Relaxed structures from a DFT study of these cases:
- C on O's site with added H near the interface of amorphous SiO2 on amorphous InGaZnO4
- C on O's site near the interface of amorphous SiO2 on amorphous InGaZnO4

They can include metastable forms and reference structures, such as a clean host or a free molecule. Learned potentials proposed many of the starting structures, and made any amorphous part.

A periodic cell (CGa20HIn20O149Si35Zn20, charge +5), relaxed in r2SCAN:
246
Lattice="11 0 0 0 11 0 0 0 26.3236" pbc="T T T"
Si 9.329 10.025 0.036
Zn 8.718 2.08 0.249
Zn 0.717 5.739 0.189
O 7.667 10.004 0.232
O 6.695 1.863 0.297
O 9.848 0.534 0.401
O 1.933 2.324 0.529
O 1.807 7.415 0.508
O 4.518 10.396 0.473
Ga 6.236 0.134 0.641
O 4.612 3.702 0.569
O 1.809 10.311 0.651
In 5.505 5.761 0.941
O 9.858 5.99 0.934
O 6.94 7.337 1.099
O 10.1 9.068 1.099
In 0.675 0.897 1.417
O 9.21 3.358 1.641
Zn 2.941 3.592 1.73
Ga 1.108 8.735 1.685
O 1.315 4.777 1.865
In 8.908 7.472 1.913
O 6.187 0.078 2.503
Ga 10.767 3.858 2.488
Zn 4.618 9.666 2.534
O 4.515 5.673 2.727
O 2.743 8.832 2.752
O 0.131 7.646 2.949
O 0.42 2.184 2.989
Zn 8.025 2.837 2.989
O 6.202 3.245 3.126
O 0.594 10.411 3.183
O 3.336 2.709 3.424
Zn 0.997 5.989 3.491
Zn 3.663 7.226 3.524
Zn 7.761 10.569 3.548
O 8.397 8.713 3.596
In 5.086 1.616 3.692
O 8.634 1.252 3.948
Ga 5.702 4.856 3.897
O 10.503 4.839 4.027
Ga 2.259 10.255 4.046
O 3.994 10.887 4.015
O 7.211 5.92 4.131
O 5.123 8.419 4.084
Zn 6.861 7.81 4.537
In 10.343 8.78 4.482
In 10.753 1 4.576
O 2.404 6.42 4.782
Ga 2.707 2.378 5.119
O 1.783 0.789 5.351
O 6.721 10.358 5.396
O 4.817 4.902 5.531
Zn 4.644 9.609 5.531
O 2.336 9.231 5.602
O 7.1 3.507 5.702
O 10.066 10.344 5.744
Zn 10.885 4.242 5.809
O 4.445 2.049 5.934
O 1.879 3.773 5.982
O 10.954 7.483 6.04
In 8.287 1.882 6.095
O 10.313 2.401 6.068
In 7.746 5.488 6.128
Ga 3.089 5.164 6.154
Ga 1.784 7.62 6.215
C 7.332 10.928 6.36
O 7.106 7.481 6.521
Ga 5.476 3.555 6.736
O 9.588 5.245 7.045
O 4.235 10.244 7.279
In 2.055 10.656 7.268
O 2.477 6.399 7.351
O 7.406 10.387 7.51
Ga 10.249 6.875 7.657
Zn 10.245 9.911 7.674
Ga 4.633 0.921 7.794
O 6.036 2.071 7.916
O 3.978 4.233 7.891
O 6.615 4.84 7.939
Ga 7.454 8.515 7.958
H 6.96 1.817 8.142
Zn 10.628 2.07 8.051
O 0.34 0.33 8.246
O 8.66 2.349 8.188
O 1.419 8.834 8.249
O 9.282 8.352 8.252
O 2.938 1.411 8.401
Ga 2.645 3.232 8.695
Zn 5.122 5.849 8.783
O 0.808 3.45 8.856
Ga 7.87 3.82 8.885
O 4.336 7.566 8.972
O 0.263 6.341 9.067
In 2.258 7.107 9.358
O 6.91 8.783 9.699
O 5.075 0.341 9.762
Ga 10.783 4.714 9.77
O 8.909 4.862 9.997
In 4.834 9.232 9.991
Zn 0.977 9.554 10.073
O 6.917 2.946 10.241
O 3.447 3.044 10.474
Ga 6.456 1.137 10.587
O 10.27 10.237 10.573
O 6.048 5.662 10.73
O 3.34 5.762 10.65
O 2.924 9.949 10.76
In 3.047 0.998 10.889
Zn 5.248 3.748 10.916
In 8.5 9.237 11.024
O 1.399 7.984 11.234
O 7.922 0.474 11.37
O 9.968 2.535 11.41
O 0.576 4.91 11.398
Ga 7.856 5.706 11.357
Ga 10.492 0.766 11.619
Zn 2.431 4.311 11.578
Ga 4.661 6.457 11.73
O 8.907 7.145 11.709
O 1.244 1.312 11.885
O 5.697 2.052 12.117
O 4.79 8.274 12.075
In 8.102 2.691 12.152
In 0.235 6.757 12.445
Zn 0.027 3.686 12.833
O 7.427 4.546 12.76
In 2.694 8.853 12.838
O 7.578 9.184 12.918
O 3.571 0.837 12.984
O 4.492 5.33 13.218
O 9.922 10.878 13.216
Zn 7.917 0.046 13.531
Si 5.061 1.266 13.457
O 2.201 4.094 13.496
O 2.251 6.767 13.473
O 10.198 5.358 13.648
O 5.926 10.909 13.614
Zn 8.547 7.674 13.705
O 10.438 8.275 13.655
Ga 5.792 8.981 13.666
O 1.333 10.129 13.862
In 1.747 1.338 14.013
Si 2.99 5.422 14.041
O 8.209 1.93 14.124
Si 10.759 9.787 14.12
O 10.86 2.384 14.209
In 5.991 4.124 14.33
O 6.579 7.473 14.493
O 4.077 9.063 14.544
O 5.13 2.353 14.606
Si 9.486 2.379 15.087
Si 9.812 5.325 15.228
O 9.133 3.895 15.544
O 8.707 6.542 15.467
O 3.443 5.509 15.569
O 10.209 9.93 15.627
O 2.317 1.836 15.841
Si 7.065 6.635 15.819
O 6.488 5.165 15.9
O 0.145 5.564 16.077
Si 4.061 9.531 16.149
O 9.674 1.399 16.328
O 5.381 10.447 16.303
O 2.741 10.355 16.535
O 7.86 10.591 16.635
Si 9.451 10.844 16.737
O 4.412 3.6 17.016
Si 2.522 0.883 17.111
Si 3.625 4.995 17.115
O 4.234 8.28 17.129
O 6.716 7.392 17.181
Si 6.467 0.058 17.338
O 6.297 1.671 17.402
Si 0.603 5.404 17.627
O 2.127 4.867 17.707
O 3.799 1.297 18.029
Si 4.962 2.421 17.97
O 4.545 5.96 18.037
Si 5.287 7.391 17.985
O 1.243 0.921 18.069
O 10.03 10.547 18.197
O 10.596 4.372 18.348
O 0.497 6.886 18.269
O 6.346 10.469 18.838
Si 10.989 0.593 19.002
O 10.084 1.906 19.236
O 5.313 3.063 19.41
O 5.692 7.991 19.433
Si 10.358 3.431 19.646
O 2.517 7.954 19.638
Si 1.026 7.31 19.729
Si 5.752 9.528 20.004
O 3.145 4.215 20.405
O 0.06 8.388 20.449
O 4.207 9.849 20.365
O 0.489 10.985 20.397
O 9.068 3.97 20.478
O 0.695 3.425 20.561
O 1.114 5.98 20.635
Si 4.697 3.871 20.651
O 5.431 5.303 20.924
Si 3.245 8.67 20.903
Si 1.715 4.553 21.056
Si 0.592 9.668 21.303
O 6.553 9.679 21.398
O 4.018 7.527 21.771
O 2.101 9.362 21.808
O 4.838 2.966 21.987
Si 8.755 3.9 22.051
Si 5.043 6.333 22.109
O 7.45 3.021 22.409
O 10.739 9.899 22.64
O 1.873 4.623 22.673
O 8.556 5.392 22.677
O 6.413 6.989 22.651
O 10.109 3.347 22.76
O 8.853 8.058 22.766
O 5.973 0.832 22.899
Si 6.032 2.432 22.921
Si 6.65 10.372 22.868
Si 7.933 6.792 23.124
O 8.241 10.618 23.118
O 4.374 5.437 23.319
Si 9.369 9.494 23.317
Si 2.927 4.932 23.835
O 6.032 9.527 24.113
Si 10.538 3.346 24.304
O 5.73 2.928 24.453
O 0.677 2.211 24.57
O 2.952 3.558 24.726
O 2.436 6.199 24.783
O 7.849 6.752 24.775
O 9.649 9.416 24.923
O 2.939 0.785 25.048
O 9.085 3.091 25.048
O 10.903 4.793 24.992
O 2.995 9.008 25.076
Si 2.163 2.236 25.232
In 6.494 8.213 25.546
In 8.809 5.116 25.733
Si 2.965 7.479 25.65
Si 3.081 10.407 25.903
Si 5.893 3.204 26.014
O 4.532 7.208 26.087
O 6.888 4.482 26.311

A periodic cell (CGa20HIn20O149Si35Zn20, charge +5), relaxed in r2SCAN:
246
Lattice="11 0 0 0 11 0 0 0 26.3236" pbc="T T T"
Zn 0.763 5.795 0.09
Si 9.276 10.024 0.05
Zn 8.655 2.062 0.208
O 6.639 1.882 0.323
O 7.622 10.005 0.299
O 9.799 0.537 0.365
O 1.905 2.349 0.435
O 4.556 3.729 0.536
O 1.821 7.483 0.512
O 4.465 10.454 0.458
O 1.768 10.351 0.582
Ga 6.189 0.149 0.666
In 5.502 5.765 0.951
O 9.914 5.922 1.031
O 7.038 7.26 1.065
O 10.078 9.059 1.08
In 0.644 0.966 1.341
O 8.99 3.47 1.531
Zn 2.865 3.628 1.639
Ga 1.076 8.814 1.668
O 1.286 4.83 1.771
In 8.962 7.463 1.984
Ga 10.577 4.078 2.288
O 6.107 0.11 2.532
Zn 4.531 9.741 2.519
O 4.481 5.734 2.716
O 0.184 2.351 2.783
O 2.687 8.917 2.768
Zn 7.882 2.88 2.925
O 0.133 7.717 2.962
O 6.069 3.329 3.103
O 0.533 10.55 3.066
O 3.141 2.65 3.279
Zn 1.005 6.003 3.384
Zn 3.648 7.302 3.462
O 8.417 8.744 3.633
Zn 7.7 10.581 3.567
In 4.953 1.694 3.665
O 8.454 1.333 3.924
Ga 5.612 4.913 3.941
O 10.415 4.965 3.905
O 5.127 8.465 4.049
Ga 2.149 10.395 4.021
O 3.913 10.913 4.037
O 7.145 5.945 4.169
In 10.609 1.214 4.395
In 10.392 8.839 4.536
Zn 6.867 7.841 4.56
O 2.398 6.425 4.688
Ga 2.569 2.496 5.028
O 1.613 0.916 5.251
O 1.679 9.312 5.491
Zn 4.703 9.686 5.46
O 6.74 10.267 5.483
O 9.818 10.54 5.517
O 4.776 4.956 5.596
O 4.3 2.171 5.744
O 6.984 3.503 5.728
Zn 10.734 4.321 5.676
O 1.745 3.911 5.874
O 10.13 2.499 6.005
O 10.868 7.411 6.034
Ga 1.709 7.565 5.992
In 8.123 1.869 6.134
Ga 3.053 5.184 6.239
In 7.589 5.483 6.178
H 10.237 10.745 6.431
C 7.27 10.901 6.449
O 7.099 7.511 6.563
Ga 5.348 3.451 6.758
O 9.468 5.203 7.051
O 3.969 10.241 7.08
In 1.854 10.677 7.193
O 2.559 6.634 7.277
Ga 10.183 6.809 7.642
O 7.25 10.399 7.641
O 10.895 0.232 7.679
O 5.903 1.876 7.786
Ga 4.466 0.776 7.911
O 3.805 4.208 7.875
Zn 10.527 2.09 7.962
O 6.509 4.799 7.973
Ga 7.465 8.486 8.033
O 8.541 2.213 8.277
O 9.277 8.267 8.33
O 2.741 1.332 8.353
O 1.423 9.102 8.649
Ga 2.567 3.134 8.741
Zn 10.458 9.712 8.71
O 0.718 3.369 8.854
Ga 7.823 3.817 8.871
Zn 5.115 5.841 8.898
O 0.345 6.311 8.972
O 4.364 7.584 9.131
Ga 6.923 1.126 9.293
In 2.291 7.166 9.358
O 5.105 0.289 9.674
Ga 10.8 4.734 9.724
O 6.951 8.639 9.78
O 8.934 4.85 9.925
O 6.831 2.863 10.119
In 4.967 9.228 10.183
O 3.42 2.985 10.472
Zn 1.284 9.619 10.586
O 7.767 0.311 10.729
O 3.34 5.698 10.688
O 10.411 10.205 10.661
O 6.072 5.528 10.787
Zn 5.248 3.602 10.934
In 3.3 0.999 11.125
O 3.147 9.952 11.136
In 8.442 9.296 11.157
O 1.561 7.876 11.347
O 9.764 2.333 11.384
O 0.521 4.837 11.413
Ga 7.899 5.584 11.378
Zn 2.378 4.246 11.613
O 8.79 7.131 11.747
Ga 10.634 0.768 11.774
Ga 4.699 6.355 11.769
O 1.356 1.375 11.898
In 7.795 2.132 11.95
O 4.927 8.165 12.171
O 5.677 2.182 12.309
Zn 10.407 3.715 12.606
O 7.719 4.241 12.649
In 0.41 6.673 12.574
In 2.83 8.75 13.037
O 7.712 9.284 13.123
O 3.6 0.969 13.231
O 4.666 5.249 13.281
O 9.959 10.842 13.263
O 2.397 6.62 13.525
Si 5.135 1.307 13.625
O 2.42 3.957 13.552
O 10.497 8.222 13.643
O 5.954 10.904 13.647
O 10.188 5.378 13.67
Zn 8.619 7.6 13.709
Ga 5.894 8.935 13.702
O 1.408 10.048 13.814
In 1.856 1.835 14.059
O 8.231 1.859 14.128
O 10.842 2.501 14.06
Si 3.194 5.301 14.098
Si 10.857 9.739 14.105
In 6.324 3.949 14.237
Zn 7.907 10.93 14.208
O 6.689 7.409 14.481
O 4.217 8.967 14.641
O 5.33 2.296 14.85
Si 9.535 2.369 15.017
Si 9.853 5.29 15.264
O 9.151 3.857 15.543
O 3.515 5.471 15.642
O 8.767 6.492 15.551
O 10.297 9.854 15.631
O 6.517 5.088 15.833
Si 7.111 6.549 15.814
O 2.136 1.846 16.025
O 0.221 5.513 16.059
O 9.872 1.372 16.222
Si 4.158 9.508 16.213
O 5.484 10.424 16.33
O 7.946 10.699 16.435
O 2.833 10.351 16.493
Si 9.576 10.848 16.683
O 4.422 3.552 17.108
Si 2.538 0.816 17.179
Si 3.676 4.959 17.179
O 6.75 7.32 17.166
O 4.311 8.298 17.243
Si 6.573 0.051 17.337
O 6.368 1.642 17.506
Si 0.656 5.437 17.625
O 2.165 4.878 17.758
O 3.856 1.228 18.044
Si 4.998 2.374 18.032
Si 5.363 7.344 18.026
O 4.6 5.929 18.091
O 1.356 0.643 18.249
O 0.563 6.947 18.204
O 9.985 10.569 18.193
O 10.601 4.465 18.358
O 6.588 10.348 18.786
Si 10.975 0.566 19.045
O 10.179 1.958 19.087
O 5.33 3.02 19.477
O 5.83 7.923 19.464
Si 10.37 3.461 19.606
O 2.58 7.999 19.582
Si 1.092 7.359 19.672
Si 5.899 9.477 19.973
O 4.345 9.852 20.245
O 9.031 3.892 20.416
O 3.143 4.197 20.422
O 0.136 8.427 20.418
O 0.24 0.033 20.533
O 0.676 3.47 20.562
O 1.163 6.017 20.557
Si 4.694 3.865 20.685
Si 3.32 8.742 20.821
O 5.42 5.305 20.945
Si 1.714 4.592 21.039
Si 0.617 9.688 21.328
O 6.642 9.655 21.387
O 4.044 7.591 21.729
O 2.19 9.52 21.676
O 4.806 2.962 22.024
Si 8.723 3.909 21.992
Si 5.039 6.373 22.101
O 7.42 3.053 22.402
O 8.535 5.432 22.51
O 10.073 3.388 22.727
O 1.835 4.721 22.657
O 6.4 7.004 22.689
O 8.842 8.063 22.741
O 6.034 0.816 22.846
O 10.868 9.738 22.751
Si 6.759 10.379 22.84
Si 6.025 2.416 22.916
O 8.361 10.652 23.018
Si 7.942 6.782 23.096
O 4.338 5.5 23.308
Si 9.408 9.467 23.314
Si 2.904 4.973 23.82
O 6.189 9.545 24.115
Si 10.496 3.372 24.269
O 0.65 2.241 24.489
O 5.694 2.861 24.451
O 2.937 3.57 24.653
O 7.913 6.697 24.746
O 2.433 6.208 24.834
O 9.538 9.385 24.937
O 2.91 0.797 24.967
O 9.058 3.09 25.024
O 10.852 4.812 24.982
O 3.015 9.027 25.043
Si 2.138 2.249 25.146
In 6.583 8.184 25.532
Si 2.99 7.518 25.665
In 8.785 5.082 25.833
Si 3.053 10.44 25.856
Si 5.835 3.206 25.998
O 4.559 7.248 26.099
O 6.814 4.502 26.233

A periodic cell (CGa20HIn20O149Si35Zn20, charge +5), relaxed in r2SCAN:
246
Lattice="11 0 0 0 11 0 0 0 26.3236" pbc="T T T"
Si 9.285 10.011 0.057
Zn 8.678 2.062 0.228
Zn 0.685 5.734 0.156
O 6.653 1.852 0.303
O 7.626 9.99 0.267
O 9.812 0.518 0.403
O 1.839 2.336 0.476
O 4.568 3.694 0.536
O 1.767 7.418 0.505
O 4.474 10.397 0.466
Ga 6.199 0.127 0.656
O 1.769 10.317 0.651
In 5.48 5.747 0.928
O 9.829 5.953 0.932
O 6.932 7.304 1.075
O 10.06 9.048 1.111
In 0.637 0.906 1.428
O 9.111 3.346 1.627
Zn 2.879 3.601 1.651
Ga 1.043 8.727 1.68
O 1.253 4.766 1.837
In 8.883 7.435 1.926
Ga 10.675 3.877 2.441
O 6.131 0.072 2.516
Zn 4.53 9.652 2.465
O 4.472 5.646 2.701
O 2.666 8.814 2.755
O 0.082 7.615 2.947
O 0.284 2.188 2.987
Zn 7.964 2.799 3.002
O 6.149 3.253 3.125
O 0.515 10.406 3.169
O 3.191 2.6 3.273
Zn 0.961 5.949 3.483
Zn 3.622 7.202 3.467
In 4.994 1.628 3.636
O 8.355 8.685 3.609
Zn 7.687 10.534 3.571
Ga 5.636 4.846 3.91
O 8.509 1.23 4.01
O 10.412 4.853 3.982
O 5.109 8.394 3.986
Ga 2.174 10.268 4.026
O 3.919 10.858 3.966
O 7.15 5.9 4.169
In 10.312 8.754 4.477
In 10.617 1.021 4.587
Zn 6.823 7.786 4.558
O 2.389 6.381 4.738
Ga 2.605 2.399 5.009
O 1.67 0.806 5.31
Zn 4.612 9.618 5.377
O 4.775 4.85 5.541
O 6.711 10.236 5.479
O 2.285 9.263 5.607
O 4.347 2.024 5.719
O 10.026 10.314 5.734
O 7.009 3.474 5.795
O 1.76 3.81 5.832
Zn 10.759 4.207 5.75
O 0.002 7.487 6.046
O 10.149 2.393 6.126
Ga 1.837 7.574 6.109
In 8.121 1.832 6.208
Ga 3.062 5.088 6.215
In 7.602 5.465 6.182
C 7.294 10.84 6.431
O 7.005 7.472 6.577
Ga 5.325 3.374 6.726
O 9.508 5.238 7.021
O 4.278 10.055 7.239
In 1.817 10.686 7.21
O 2.678 6.515 7.312
Ga 10.261 6.831 7.617
O 7.35 10.323 7.614
Zn 10.07 9.909 7.667
O 5.967 1.842 7.795
O 3.809 4.037 7.771
H 4.294 9.225 7.801
Ga 4.562 0.74 8.035
O 6.539 4.892 8.008
Ga 7.439 8.426 8.048
Zn 10.505 2.074 8.11
O 0.133 0.311 8.238
O 9.281 8.286 8.218
O 2.829 1.246 8.321
O 8.527 2.25 8.346
O 1.576 8.949 8.396
Ga 2.581 3.069 8.706
O 0.762 3.39 8.844
Ga 7.83 3.895 8.902
Zn 5.371 6.135 8.943
O 0.4 6.321 8.943
O 4.456 7.838 8.957
In 2.389 7.157 9.34
Ga 6.981 1.218 9.373
Ga 10.849 4.759 9.712
O 5.192 0.328 9.757
O 7.01 8.636 9.816
O 8.984 4.892 9.937
O 6.824 2.962 10.148
Zn 1.052 9.548 10.176
In 5.044 9.303 10.326
O 3.401 2.984 10.452
O 3.5 5.767 10.622
O 7.791 0.393 10.793
O 6.173 5.68 10.805
O 10.414 10.234 10.797
Zn 5.218 3.644 10.928
O 3.07 9.969 11.009
In 3.16 1.001 11.145
In 8.537 9.364 11.123
O 1.513 7.929 11.231
O 9.794 2.384 11.423
O 0.581 4.892 11.386
Ga 7.99 5.64 11.423
Zn 2.435 4.336 11.571
Ga 10.626 0.779 11.814
Ga 4.78 6.395 11.836
O 8.96 7.155 11.764
O 1.311 1.502 11.973
In 7.829 2.245 11.994
O 4.91 8.221 12.179
O 5.703 2.298 12.358
In 0.3 6.774 12.466
Zn 10.572 3.722 12.624
O 7.711 4.327 12.685
In 2.739 8.824 12.933
O 7.691 9.312 13.056
O 3.606 0.997 13.205
O 4.658 5.277 13.293
O 2.383 6.67 13.427
O 9.928 10.931 13.373
O 2.41 4.006 13.512
Si 5.133 1.357 13.615
O 5.974 10.965 13.617
O 10.236 5.402 13.653
Zn 8.626 7.702 13.72
O 10.519 8.296 13.69
Ga 5.869 9.018 13.715
O 1.4 10.147 13.821
In 1.864 1.875 14.084
O 10.845 2.551 14.132
Si 3.153 5.364 14.068
Zn 7.941 10.98 14.145
O 8.2 1.944 14.161
Si 10.862 9.813 14.16
In 6.321 3.945 14.267
O 6.652 7.485 14.47
O 4.152 9.052 14.583
O 5.277 2.314 14.873
Si 9.514 2.433 15.052
Si 9.85 5.347 15.232
O 8.741 6.548 15.484
O 9.133 3.93 15.555
O 3.449 5.517 15.619
O 10.336 9.91 15.697
O 6.484 5.15 15.815
Si 7.086 6.606 15.785
O 2.131 1.905 16.045
O 0.192 5.585 16.065
Si 4.114 9.553 16.169
O 9.814 1.431 16.264
O 5.456 10.452 16.291
O 7.926 10.713 16.427
O 2.801 10.397 16.5
Si 9.548 10.895 16.708
O 4.401 3.595 17.098
O 6.734 7.366 17.148
Si 2.511 0.86 17.191
Si 3.642 4.999 17.155
O 4.284 8.329 17.183
Si 6.544 0.076 17.304
O 6.341 1.669 17.471
Si 0.629 5.471 17.623
O 2.138 4.907 17.75
Si 4.98 2.408 18.011
Si 5.332 7.388 17.987
O 3.832 1.268 18.054
O 4.569 5.974 18.058
O 1.314 0.699 18.247
O 0.542 6.968 18.233
O 9.937 10.615 18.226
O 10.577 4.488 18.349
O 6.539 10.386 18.763
Si 10.944 0.604 19.063
O 10.133 1.99 19.127
O 5.785 7.963 19.434
O 5.335 3.04 19.459
Si 10.345 3.502 19.608
O 2.569 8.034 19.587
Si 1.088 7.378 19.691
Si 5.875 9.51 19.959
O 4.33 9.882 20.279
O 9.025 3.969 20.434
O 3.132 4.184 20.398
O 0.125 8.441 20.436
O 0.241 0.057 20.54
O 0.658 3.499 20.55
O 1.189 6.043 20.587
Si 4.684 3.866 20.668
Si 3.307 8.762 20.837
O 5.392 5.314 20.931
Si 1.715 4.596 21.031
Si 0.605 9.71 21.334
O 6.646 9.68 21.364
O 4.02 7.596 21.738
O 2.175 9.534 21.697
O 4.801 2.969 22.012
Si 8.72 3.914 22.009
Si 5.011 6.372 22.093
O 7.414 3.048 22.383
O 8.532 5.41 22.615
O 6.388 7.006 22.645
O 10.065 3.354 22.725
O 1.843 4.671 22.651
O 6.02 0.822 22.849
O 8.839 8.057 22.758
O 10.845 9.764 22.75
Si 6.732 10.379 22.833
Si 6.019 2.422 22.906
Si 7.912 6.794 23.101
O 8.329 10.635 23.066
O 4.328 5.488 23.308
Si 9.4 9.465 23.331
Si 2.894 4.946 23.822
O 6.121 9.537 24.087
Si 10.496 3.336 24.266
O 5.708 2.886 24.444
O 0.642 2.202 24.494
O 2.913 3.554 24.688
O 2.402 6.189 24.805
O 7.832 6.727 24.752
O 9.579 9.378 24.95
O 2.899 0.783 25.035
O 9.052 3.069 25.025
O 10.861 4.779 24.967
O 2.958 9.007 25.072
Si 2.11 2.233 25.188
In 6.497 8.201 25.529
In 8.773 5.092 25.726
Si 2.934 7.48 25.657
Si 3.032 10.41 25.896
Si 5.855 3.186 26
O 4.505 7.22 26.093
O 6.846 4.469 26.281

A periodic cell (CGa20HIn20O149Si35Zn20, charge +5), relaxed in r2SCAN:
246
Lattice="11 0 0 0 11 0 0 0 26.3236" pbc="T T T"
Si 9.368 10.089 0.043
Zn 0.794 5.729 0.134
O 6.734 1.902 0.338
O 7.706 10.015 0.324
O 9.868 0.589 0.434
Zn 8.752 2.166 0.367
O 1.949 2.346 0.486
O 4.649 3.738 0.537
O 1.87 7.446 0.505
O 4.611 10.403 0.469
O 1.896 10.364 0.633
Ga 6.309 0.193 0.755
O 9.913 5.983 0.768
In 5.566 5.729 0.941
O 10.23 9.111 1.012
O 6.992 7.348 1.327
In 0.724 0.932 1.441
Zn 2.938 3.631 1.665
Ga 1.158 8.79 1.658
O 9.115 3.447 1.751
In 9.167 7.485 1.843
O 1.307 4.795 1.851
Ga 10.737 3.903 2.482
Zn 4.549 9.731 2.47
O 6.212 0.105 2.597
O 4.519 5.719 2.708
O 2.731 8.869 2.755
O 0.171 7.643 2.9
O 0.337 2.218 2.998
Zn 7.979 2.882 3.138
O 6.136 3.278 3.091
O 0.589 10.462 3.107
O 3.252 2.671 3.304
Zn 1.043 5.984 3.525
Zn 3.631 7.263 3.509
Zn 6.804 7.647 3.46
O 8.499 8.703 3.496
In 5.031 1.653 3.713
Zn 7.797 10.532 3.668
Ga 5.593 4.821 3.93
O 5.165 8.449 3.927
O 10.479 4.915 3.996
Ga 2.219 10.323 4.04
O 3.973 10.876 4.011
O 8.54 1.276 4.058
O 7.106 5.901 4.182
In 10.453 8.747 4.509
In 10.651 1.034 4.597
O 2.433 6.463 4.799
Ga 2.61 2.453 5.022
O 1.704 0.856 5.293
Zn 4.852 9.638 5.413
O 1.808 9.265 5.497
O 6.854 10.178 5.542
O 4.813 4.924 5.599
O 7.023 3.478 5.718
O 9.948 10.322 5.679
O 4.349 2.129 5.76
Zn 10.721 4.24 5.764
O 1.775 3.857 5.862
O 10.952 7.317 6.011
O 10.191 2.411 6.142
Ga 3.064 5.145 6.193
In 7.464 5.524 6.182
In 8.15 1.86 6.252
Ga 1.764 7.626 6.267
C 7.357 10.844 6.499
Ga 5.383 3.416 6.787
O 9.351 5.228 7.009
O 6.584 7.457 6.961
O 4.091 10.219 7.035
H 5.652 7.364 7.238
In 1.961 10.666 7.187
O 2.638 6.485 7.353
Ga 10.189 6.769 7.604
Zn 10.174 9.858 7.595
O 7.316 10.374 7.707
O 5.998 1.856 7.788
Ga 4.569 0.743 7.899
O 3.86 4.15 7.878
O 6.494 4.768 7.981
O 9.199 8.275 8.032
Zn 10.562 2.02 8.116
O 0.235 0.262 8.193
Ga 7.408 8.51 8.233
O 1.451 8.821 8.24
O 2.862 1.309 8.394
O 8.579 2.22 8.366
Ga 2.6 3.117 8.737
O 0.765 3.393 8.856
Ga 7.828 3.838 8.902
O 0.312 6.288 8.946
Zn 5.013 5.698 9.011
O 4.449 7.578 9.028
Ga 6.929 1.158 9.399
In 2.327 7.12 9.362
O 5.17 0.267 9.668
Ga 10.797 4.719 9.736
O 8.931 4.884 9.941
O 6.982 8.683 9.963
Zn 1 9.527 10.07
O 6.815 2.913 10.152
In 4.92 9.225 10.171
O 3.415 2.991 10.484
O 3.415 5.704 10.64
O 10.364 10.231 10.7
O 7.77 0.403 10.848
O 6.093 5.575 10.839
O 2.967 9.93 10.856
In 3.124 0.964 10.988
Zn 5.23 3.601 10.997
O 1.433 7.926 11.201
In 8.509 9.415 11.251
O 9.793 2.402 11.397
O 0.542 4.879 11.395
Ga 7.925 5.608 11.435
Zn 2.383 4.269 11.595
Ga 10.601 0.772 11.732
Ga 4.715 6.383 11.823
O 8.901 7.125 11.787
O 1.292 1.473 11.89
In 7.839 2.241 12.01
O 4.812 8.221 12.139
O 5.719 2.284 12.394
In 0.25 6.757 12.457
Zn 10.564 3.706 12.651
O 7.681 4.304 12.716
In 2.688 8.823 12.881
O 3.579 0.94 13.068
O 7.658 9.274 13.162
O 4.58 5.248 13.28
O 9.874 10.891 13.27
O 2.323 6.66 13.41
O 2.33 3.981 13.527
Si 5.075 1.302 13.578
O 5.919 10.917 13.607
O 10.22 5.385 13.67
Zn 8.591 7.647 13.734
O 10.49 8.29 13.68
Ga 5.799 8.967 13.692
O 1.358 10.168 13.778
In 1.837 1.783 14.005
O 10.809 2.484 14.118
Si 3.08 5.346 14.059
Si 10.815 9.82 14.111
O 8.167 1.905 14.178
In 6.211 3.886 14.245
Zn 7.858 10.962 14.2
O 6.531 7.381 14.406
O 4.083 9.043 14.566
O 5.154 2.248 14.853
Si 9.485 2.412 15.052
Si 9.801 5.332 15.237
O 8.664 6.52 15.453
O 9.111 3.908 15.553
O 3.385 5.507 15.611
Si 6.997 6.545 15.733
O 10.302 9.954 15.653
O 6.444 5.071 15.803
O 2.142 1.884 15.959
O 0.116 5.591 16.102
Si 4.055 9.535 16.155
O 9.773 1.448 16.297
O 5.417 10.41 16.289
O 7.898 10.701 16.416
O 2.748 10.384 16.506
Si 9.521 10.904 16.704
Si 2.471 0.873 17.148
O 4.362 3.584 17.084
Si 3.587 4.979 17.141
O 6.656 7.332 17.084
O 4.212 8.306 17.166
Si 6.507 0.056 17.286
O 6.297 1.648 17.433
Si 0.585 5.452 17.646
O 2.088 4.866 17.747
O 3.785 1.261 18.032
Si 4.942 2.39 17.984
O 4.509 5.957 18.047
Si 5.274 7.368 17.953
O 1.239 0.804 18.178
O 9.913 10.637 18.225
O 0.533 6.951 18.255
O 10.543 4.48 18.403
O 6.534 10.38 18.75
Si 10.916 0.638 19.058
O 10.072 2.002 19.239
O 5.324 3.003 19.435
O 5.763 7.949 19.388
O 2.583 8.006 19.591
Si 10.333 3.521 19.686
Si 1.097 7.361 19.703
Si 5.868 9.489 19.93
O 4.327 9.873 20.256
O 3.148 4.162 20.399
O 0.141 8.432 20.442
O 0.306 0.045 20.497
O 0.675 3.496 20.589
Si 4.703 3.843 20.649
O 9.066 4.076 20.56
O 1.204 6.032 20.608
Si 3.33 8.74 20.831
O 5.414 5.293 20.887
Si 1.745 4.59 21.048
O 6.633 9.636 21.342
Si 0.641 9.708 21.316
O 4.075 7.586 21.725
O 2.203 9.506 21.702
O 4.849 2.964 22.006
Si 8.769 3.913 22.129
Si 5.069 6.356 22.055
O 7.456 3.037 22.435
O 6.474 6.963 22.562
O 1.912 4.686 22.665
O 10.878 9.786 22.728
O 6.039 0.799 22.826
O 10.118 3.295 22.776
O 8.914 8.026 22.799
Si 6.753 10.354 22.799
Si 6.048 2.398 22.91
O 8.581 5.352 22.935
O 8.355 10.627 22.956
Si 7.931 6.821 23.184
O 4.413 5.484 23.292
Si 9.43 9.486 23.297
Si 2.978 4.957 23.822
O 6.207 9.498 24.068
Si 10.607 3.293 24.303
O 0.757 2.161 24.508
O 5.738 2.839 24.456
O 3 3.571 24.693
O 2.525 6.206 24.821
O 7.79 6.843 24.838
O 10.997 4.752 24.94
O 9.586 9.488 24.916
O 3.053 0.811 25.037
O 9.177 3.052 25.098
O 3.095 9.027 25.078
Si 2.227 2.238 25.198
In 8.85 5.125 25.567
Si 3.043 7.503 25.672
In 6.52 8.312 25.662
Si 3.163 10.436 25.893
Si 5.928 3.207 25.992
O 4.617 7.25 26.139
O 6.923 4.504 26.212
